r2SCAN+U+rVV10 run on MnNbBr₆ in P312 finished: highest magnetic moment on any atom = 4.52 μB, magnetization = 0.00 T
r2SCAN run on SrRhO3 in Imma finished: highest magnetic moment on any atom = 0.51 μB, magnetization = 0.19 T, spin polarization ratio at the Fermi energy (absolute value) = 100 %, FM stabilisation energy against the most favourable competing order = 28 meV per magnetic atom